Calculated properties

Formula, Space group, System, Functional, Remark, Work function [eV], experiment
CaNiSi2, Cmcm, "(001) surface, film thickness 5.8 Å", mBEEF, -, 4.12, -
AlB2-type yttrium disilicide, -, "(10-11) surface, film thickness 7.8 Å", PBEsol, -, 4.14, YSi2 (phase not stated): work function 3.2 eV (thermionic emission)
HfTiMoPd, P4mm, "(110) surface, film thickness 6.8 Å", PBEsol, -, 4.34, -
URuGa, P-62m, "(10-10) surface, film thickness 17.4 Å", PBEsol, -, 3.50, -
LaYZn2In2, P-3m1, "(11-20) surface, film thickness 4.6 Å", AM05, -, 3.27, -
Sr2RhGa6, -, "(10-10) film, about 10 Å thick (on the ordered crystal's own axes)", r2SCAN, -, 2.71, -
NiAlS2, I-42d, "(110) surface, film thickness 7.3 Å", LDA, -, 5.63, -
TiVMo2N4, P-6m2, "(11-20) surface, film thickness 4.2 Å", WC, -, 3.64, -
HfZrCSb, P-3m1, "(11-20) surface, film thickness 8.5 Å", HSE12s, -, 3.97, -
TiPd7Cu4, P-3m1, "(10-10) surface, 7.4 Å film", r2SCAN, -, 4.94, -
In8Te2Se3S3, -, "As_Se (site 3 of 3) in a sheet, 1 of 6 replaced", r2SCAN, doubtful, 5.73, -
Hf2Sb, I4/mmm, "(001) surface, film thickness 14.2 Å", LDA, -, 4.27, -
Nb8Ir, Fmmm, "(010) surface, film thickness 9.7 Å", HSE06, -, 3.86, -
TiOCl (titanium(III) oxide chloride), Pmmn, "2D form, N = 2 layers", rev-vdW-DF2, -, 5.39, -
Rh8Ni, I4/mmm, "(110) surface, film thickness 16.9 Å", r2SCAN, -, 5.12, -
Ba3Au, -, "(11-20)-oriented film, ~14 Å thick", PBEsol, -, 2.48, -
Ca4Ga2N, I41/amd, "(101) surface, film thickness 9.3 Å", HSE06, -, 2.30, -
Ag8Cu, P-31m, "(0001) surface, 13.9 Å film", HSE03, -, 4.30, -
Nb5W2, I4/mmm, "(100) surface, 6.4 Å film", optPBE-vdW, -, 3.99, -
Cu4GaTe5, R3m, "(11-20) surface, film thickness 8.3 Å", optB88-vdW, -, 5.07, -
TiPd, -, "(010)-oriented film, slab thickness of about 11 Å, surface indexed in the ordered cell", HISS, -, 3.96, -
CrFeSi, F-43m, "(110) surface, 9.4 Å film", MS2, -, 4.55, -
NpNi2Ge2, I4/mmm, "(100) surface, film thickness 8.0 Å", rVV10, not the ground state, 4.25, -
LaRhCuZn, R3m, "(11-20) surface, 8.5 Å film", MS-PBEl, -, 3.34, -
Sc6Au5Ga, Cmmm, "(010) surface, film thickness 21.4 Å", optB88-vdW, -, 3.39, -
Mg2LaAs2, P-3m1, "(10-11) surface, film thickness 10.0 Å", r2SCAN, -, 4.40, -
Mo2PtC, P-3m1, "(10-10) surface, film thickness 5.0 Å", r2SCAN, -, 4.29, -
Sc6As2S, C2/m, "(110) surface, film thickness 7.0 Å", HSE06, -, 3.46, -
Cu2Ni3Sn2, Cm, "(010) surface, 5.8 Å film", r2SCAN, -, 4.33, -
Zr4CoGa, P4/mcc, "(101) surface, 8.3 Å film", PBEsol, -, 3.72, -
Nb5W3, P4/mmm, "(110) surface, film thickness 6.8 Å", rev-vdW-DF2, -, 4.79, -
Sc3Zn2Ga, P-3m1, "(11-20) surface, film thickness 9.3 Å", HSE12s, -, 3.96, -